Simulation summary

Crystal; Symmetry; Case; Theory; Remark; Result
a shorted capacitor of polar (Pca21) Hf0.5Zr0.5O2 (001) between W(110) electrodes; -; 8 cation planes thick, ordered alloy, bcc W strained to fit the film, abrupt single-domain model, polarization counted from cubic fluorite, with 1/2 N added for each outermost cation at its top interface; PBEsol with a finer k-mesh on r²SCAN+rVV10 geometries; not checked against measurements; energy asymmetry between the polar states, E(Pup) − E(P_down) 0.00 J m-2
YOsB4; Pbam; r2SCAN structure, axes c < a < b; r²SCAN with spin–orbit coupling + Boltzmann transport with a constant mean free path; the same calculation in r2SCAN missed its lab check; "ordinary Hall coefficient for B ∥ a and ωcτ ≪ 1 at 295 K (RH < 0 for electrons) -8.08 ×10⁻¹⁰ m³/C; normal Hall coefficient at 295 K (low field along b, negative for n-type conduction) -8.70 ×10⁻¹⁰ m³/C; RH (ordinary, B → 0, B ∥ c, T = 295 K, negative if electron-like) -9.58 ×10⁻¹⁰ m³/C; ordinary Hall effect (OHE) coefficient averaged over orientations at 295 K (weak field, negative for electrons) -8.79 ×10⁻¹⁰ m³/C"
amorphous In-Ga-Zn oxide (In:Ga:Zn = 2:1:2); -; O atom (bonded to 2 In, 1 Ga and 1 Zn at 1.87 to 2.24 Å), defect-free, quenched sample 4; r²SCAN; "such values missed their lab check; a learned potential made the glass"; "¹⁷O QCC (C_Q) 2.67 MHz; quadrupole asymmetry parameter η 0.24"
single cadmium adatom on a suspended hexagonal SiO2 bilayer without defects; -; -; rev-vdW-DF2 on r²SCAN+rVV10 geometries; the same calculation in r2SCAN+rVV10 missed its lab check; "binding energy at the global-minimum site with respect to the free atom, positive if bound 0.10 eV; ΔETS for atom permeation, referenced to the gas-phase atom 1.58 eV"
tetragonal (P42/nmc) ZrO2 with Ca on 3.12% of the cation sites and compensating vacancies on 1.56% of the O sites; -; clamped to the polar phase's (111) plane at +3% biaxial strain, in its own lowest orientation, one quasi-random Zr31CaO63 cell; PBEsol; "the same calculation in r2SCAN+rVV10 missed its lab check; the tetragonal cell is distorted, and is tetragonal only on average"; total energy relative to the ferroelectric orthorhombic (Pca2_1) film -4.2 meV per formula unit
a-In–Ga–Zn–O with cation ratio In:Ga:Zn = 3:1:2; -; "O atom (neighbours Ga at 1.87 Å (which has 4 O), Zn at 1.98 Å (4 O), Zn at 1.99 Å (4 O), In at 2.54 Å (4 O); 3.35 Å from the defect) at an O vacancy (charge 0; the missing O was bonded to 2 In and 1 Ga; nearest metals Ga at 1.5 Å, In at 1.8 Å, In at 2.5 Å, Ga at 3.4 Å and Zn at 3.5 Å)"; LAK ΔSCF on r²SCAN geometries; "not checked against measurements; a learned potential made the glass"; O 1s XPS binding energy shift vs. the mean over O atoms in the defect-free film 0.41 eV
GeO2 on Ge(111); -; "Ge atom (bonded to 3 O at 1.74 to 1.76 Å and 1 Ge at 2.48 Å; 1.6 Å into the amorphous GeO2 from the interface) in a stack"; HSE06 ΔSCF; "atoms' shifts narrowly missed their lab check; one small model of the interface; includes this model's interface dipole"; Ge 2p BE shift (reference: mean Ge⁰ peak position inside the Ge layer) 1.35 eV
amorphous InGaZnO4; -; "interstitial H (charge 0; as H on metal; nearest metals Zn at 1.7 Å, Zn at 1.8 Å, In at 2.4 Å, Zn at 2.5 Å and In at 3.2 Å)"; LAK on r²SCAN geometries; "not checked against measurements; a learned potential made the glass; this form is never the stable one in HSE06"; "square root of the second central moment of the full EPR spectrum due to In, Ga and H hyperfine interactions 18.7 mT; overall ESR hyperfine broadening from In, Ga and H nuclei (standard deviation σ, single dominant nucleus excluded) 13.6 mT; normalized participation ratio of the spin density (~170-atom cell) 0.046"
diamond cubic silicon; -; In_Si-Ga_Si, in the q = 0 charge state; r²SCAN; "such values missed their lab check; one k-point can split like atoms by about 0.3 eV; the frozen core may make Si's shifts 10 to 20% too large"; initial-state Si 2p BE shift vs. pristine bulk (one atom, 5.0 Å from defect center) 0.05 eV
splitting of CH3C(C)CH* into CH3CC* and CH* on the TaSi2(10-12) surface with silicon as the outermost layer; -; -; rev-vdW-DF2; -; "transition-state C–C bond length for the bond being broken 2.16 angstrom; magnitude of the imaginary vibrational wavenumber at the saddle point, slab kept rigid 301 cm^-1; net Bader charge of the adsorbate at the transition state -3.01 e; ZPE difference between transition state and initial state -0.09 eV"
a-Hf2Si2O5N2; -; reaction Si-O + HF → Si-F + H-O of one molecule with one Si-O bond, at one 1.64 Å bond picked for a low transition state and for a low product, with the attacked Si bonded to 3 O and 1 N, and the leaving O to 1 Si and 2 Hf at angles of 90° and 138° to the bond; PBE0-D3(BJ) on r²SCAN+rVV10 geometries; a learned potential made the glass; "calculated band gap at Γ of the host cell before the molecule is added 4.96 eV; calculated HOMO–LUMO gap of the reactant-complex cell at Γ 4.98 eV"
dissociation step SiCl3OCH(CH3)2(a) → CH3CH(CH3)O(a) + SiCl3(a) on the Si-terminated C49-TiSi2(021) slab (bulk cell with a < c < b); -; -; r²SCAN+rVV10//rev-vdW-DF2; "the same calculation in rev-vdW-DF2 missed its lab check; a lower path, on which other bonds change too, may exist"; "activation barrier relative to the adsorbed reactant 1.50 eV; transition-state energy referenced to the vapour-phase reactant 0.95 eV"
aqueous oxidation of the Si-Si bond of Si(SiH3)(CH3)(OH)-SiH3 (a cluster model of silicon with carbon) by peracetic acid; -; 1 M etchant, +3 explicit H2O, multi-step oxidation; ωB97M-V/SMD//B3LYP-D4; this method missed its lab check; "electronic part (gas phase) of the Gibbs activation barrier at 25 °C 26.6 kJ mol⁻¹; implicit solvation contribution to the free energy barrier at 25 °C 13.0 kJ mol⁻¹; ZPE correction to the activation free energy at 25 °C 3.8 kJ mol⁻¹; thermal enthalpy part of the Gibbs energy barrier at 25 °C -2.5 kJ mol⁻¹; entropic contribution (−TΔS‡) to the Gibbs free energy of activation at 25 °C 60.1 kJ mol⁻¹"
Al0.75Sc0.25N (wurtzite), Hf content 6.25% of cation sites, compensating cation vacancies 2.08% of cation sites; -; fully relaxed, one Al32Sc12Hf3N48 SQS, uniform switching through the layered hexagonal (P6_3/mmc) structure; LDA; not checked against measurements; "polarization switching barrier 50.8 meV per formula unit; ΔE(reversed − initial), same dopant site occupancy 9.2 meV per formula unit; half of the polarisation reversal 2P_s along the c-axis 99.4 μC/cm²"
an isolated pair of neutral N and In atoms; -; lowest electronic state found, spin-unrestricted; scalar-relativistic r²SCAN; -; "difference between the numbers of majority- and minority-spin electrons at 1.6 Å 2; difference between the numbers of majority- and minority-spin electrons at 1.8 Å 2; difference between the numbers of majority- and minority-spin electrons at 2 Å 2"
HfO2 (polar orthorhombic, Pca2_1) co-doped with Gd on 12.5% and Ti on 6.25% of cation sites, with charge-compensating vacancies on 3.12% of the O sublattice; -; zero external stress, one Hf26Gd4Ti2O62 SQS supercell, one domain, index 1 for the long axis and 3 for the polar axis, pointing along P relative to fluorite; HSE06; "not checked against measurements; the polar phase is strongly distorted"; "piezoelectric stress coefficient e33 -0.64 C/m2; piezoelectric stress coefficient e31 -0.86 C/m2; piezoelectric stress coefficient e32 -0.57 C/m2; piezoelectric stress coefficient e15 0.01 C/m2; piezoelectric stress coefficient e24 0.58 C/m2"
the reaction cyclo[CH(SiCl2)CHCHCHCH]* → (Cp)* + SiCl2* on Sc/Si-terminated ScSi(010) (axes c < a < b); -; -; harmonic transition-state theory on RPBE//rev-vdW-DF2; "the program warned about an electronic state; the saddle is mainly another motion than the bond's breaking; further bonds break past the saddle"; "log10(kf/s⁻¹) at 200 °C 7.9; log10(kf/s⁻¹) at 300 °C 8.7; log10(kf/s⁻¹) at 400 °C 9.2"
4H-silicon carbide; -; Mg_Si defect, 4H polytype, charge -1, spin 1/2, on the quasi-cubic site of Si, about Cs symmetry, nucleus: C with 3 Si at 1.82 to 1.83 Å and 1 Mg at 2.08 Å, 3.45 Å from the atom with the most spin, mean of 2 alike; HSE06; -; "¹³C hyperfine A-tensor eigenvalue closest to zero -0.55 MHz; principal ¹³C hyperfine coupling constant of intermediate magnitude -0.74 MHz; ¹³C hyperfine principal value Azz (largest in magnitude) 19.5 MHz; part of the ¹³C hyperfine constant a_iso due to core-electron spin polarization -7.59 MHz"
Cu(CF3C(O)CC(CF3)O)(hfac) adsorbed on Al-terminated θ-CuAl2(001); -; hfac: hexafluoroacetylacetonate; rev-vdW-DF2; -; "net charge of the adsorbed species by Bader analysis -5.34 e; work function shift on adsorption at 1 adsorbate per 1.83 nm² 0.98 eV; largest harmonic frequency of the adsorbed species 3108 cm^-1"
a-In–Ga–Zn–O with cation ratio In:Ga:Zn = 1:1:2; -; "O atom (bonded to 1 Ga and 2 Zn; to 1 In, 1 Ga and 2 Zn without the defect; 2.75 Å from the defect) at an O vacancy holding one H (charge +1; as H on metal; the missing O was bonded to 3 In and 1 Zn; nearest metals Zn at 1.9 Å, In at 2.2 Å, In at 2.3 Å, In at 2.7 Å and Zn at 3.6 Å)"; HSE06 on r²SCAN geometries; "such values missed their lab check; a learned potential made the glass; includes a lasting rearrangement of the glass"; ¹⁷O QCC (C_Q) 2.72 MHz
surface reaction CCHCHCHC(ads) → CCHCHCC(ads) + H(ads) on Al/Ni-terminated NiAl(110) initially covered with 8.5 O adatoms per nm²; -; 0.94 nm² of surface per periodic cell; harmonic transition-state theory on r²SCAN+rVV10//rev-vdW-DF2; "the same calculation in rev-vdW-DF2 missed its lab check on clean surfaces' barriers; the layer rearranges into a higher form than its reference, and a lower one may exist; the surface itself rearranges"; "log10(kf/s⁻¹) at 200 °C -13.0; log10(kf/s⁻¹) at 300 °C -8.3; log10(kf/s⁻¹) at 400 °C -5.1; log10 kb (s⁻¹ per site, unit coverages) at 300 °C 1.0"
the gas-phase reaction Nb(NtBu)(OiPr)3 → Nb(NtBu)(OiPr)2 + OiPr; -; -; a collision-limit estimate on r²SCAN-D4//PBE0-D3(BJ); not checked against measurements; "upper-limit estimate of log10(k∞ / s⁻¹) at T = 200 °C -26.9; upper-limit estimate of log10(k∞ / s⁻¹) at T = 300 °C -18.4; upper-limit estimate of log10(k∞ / s⁻¹) at T = 400 °C -12.4"
gaseous InCl2I; -; name: dichloroiodoindium; B2GP-PLYP-D3(BJ)//ωB97X-D3(BJ); "not checked against measurements; probably a little low, as the bonds to iodine come out too short"; "vertical electron affinity EA_v 1.19 eV; first VDE of the corresponding monoanion 3.29 eV"
gas-phase reaction InMe2(dmp) + HF → InMeF(dmp) + CH4; -; dmp: 3-dimethylaminopropyl; ωB97M(2)//PBE0-D3(BJ); not checked against measurements; heat of reaction at 298 K (ΔH, negative if exothermic) -129.2 kJ mol⁻¹
gaseous SnH(NH2)2⁺; -; singlet, cation of: diamidohydridotin; ωB97X-D3(BJ); -; "ZPVE 1.581 eV; lowest harmonic vibrational wavenumber 166 cm^-1; largest harmonic wavenumber 3712 cm^-1"
the reaction Sc(N(CH3)2)3(g) + 3/2 [AlCl3]2(g) + 3 H2(g) → Al3Sc(s) + 3 HCN(g) + 3 CH4(g) + 9 HCl(g); -; -; RPBE//rev-vdW-DF2; this method missed its lab check, putting depositions too far uphill; "reaction energy without zero-point or thermal corrections 11.96 eV; thermodynamic driving force as ΔG of reaction at 200 °C, each gas at 1 bar 4.81 eV; thermodynamic driving force as ΔG of reaction at 300 °C, each gas at 1 bar 3.47 eV; thermodynamic driving force as ΔG of reaction at 400 °C, each gas at 1 bar 2.15 eV"
gas-phase dissociation RhCp(NMe3)⁻ → RhCp⁻ + NMe3; -; -; ωB97M-V//ωB97X-D3(BJ); "not checked against measurements; a ground state's spin is unsure; the ion is at best metastable; a dipole-bound anion wouldn't show in this basis"; 0 K dissociation energy 0.53 eV
intermetallic OsAl; Pm-3m, No. 221; randomly distributed Os vacancies, 12% of Os sites, equivalent to 6.1 per 100 total lattice sites, no thermal vibrations, isotropic average; r²SCAN + Kubo-Greenwood on PBEsol geometries; "not checked against measurements; spin-orbit coupling, which is left out, would probably raise it"; "residual resistivity ρ0 48.4 uOhm cm; residual electrical resistivity normalized by defect concentration 7.9 μΩ cm per % of sites"
gas-phase dissociative electron attachment e⁻ + Si(iPr)3 → Si(iPr)2⁻ + iPr; -; -; PBE0-D3(BJ)//ωB97X-D3(BJ); not checked against measurements; thermodynamic energy threshold E_thr at 0 K 1.62 eV
adatom of H on the Se face on free-standing monolayer MoSSe (Janus 2H); -; -; HSE06; "the same atoms are lower as another defect; such values missed their lab check"; "(+/0) defect level above the top of the valence band 0.87 eV; donor ionization energy (+/0) 1.24 eV; absolute (+1/0) transition level (vacuum level = 0) -5.20 eV; acceptor ionization energy (0/-) 1.81 eV; (0/-) defect level below the bottom of the conduction band 0.30 eV; absolute (0/-1) transition level (vacuum level = 0) -4.26 eV"
m-HfO2(-111) chlorinated to 9.2 Cl per nm²; -; reaction Hf* + 4 Cl* + 3 CH3OH(g) → Hf vacancy + HfCl(OCH3)3(g) + 3 HCl(g) at a top Hf atom (originally bonded to 4 O and 3 Cl), simulation cell with a 1.31 nm² cross-section parallel to the surface; rev-vdW-DF2//r²SCAN+rVV10; "r2SCAN+rVV10 missed its lab check on which materials etch; includes the strain of a crowded layer; may include a rearrangement of the surface"; overall reaction energy per atom removed 1.27 eV
methylated amorphous SiO2 (a model of SiOCH), with 2.8 Si-CH3 and 1.4 OH per nm²; -; reaction O-H* + butanal → O-(butanal·H)*, 1.45 nm² cell; optB88-vdW//r²SCAN+rVV10; "r2SCAN+rVV10 missed its lab check on barriers; one patch of a glass that a learned potential made; the slab may have a lower form"; "reaction barrier from the adsorbed state 1.61 eV; energy of the transition state with respect to the separated reactants 0.60 eV"